With CCSD(T) with measured sublimation enthalpies, we obtain for Mo(CH2CHCH2)4 (g) + 24 N2O (g) = Mo (s) + 12 CO2 (g) + 10 H2 (g) + 24 N2 (g) a reaction enthalpy at 298 K of -73.44 eV.
Calculations on the reaction Rh(CH2CHCH2)(CO)2(g) + 1/2 H2(g) → Rh(s) + CH3CHCH2(g) + 2 CO(g) with CCSD(T) with measured sublimation enthalpies yield a reaction enthalpy at 298 K of -0.06 eV.
Calculations on the reaction Ru(tmm)(CO)3(g) + H2(g) → Ru(s) + 2 C2H4(g) + 3 CO(g) (tmm: trimethylenemethane) with CCSD(T) with measured sublimation enthalpies yield a reaction enthalpy at 298 K of 1.69 eV.
Calculations on the reaction Ir(acac)(CO)2(g) + 6 HCOOH(g) → Ir(s) + 13 CO(g) + 13/2 H2(g) + 3 H2O(g) (acac: acetylacetonate) with CCSD(T) with measured sublimation enthalpies yield a reaction enthalpy at 298 K of 7.82 eV.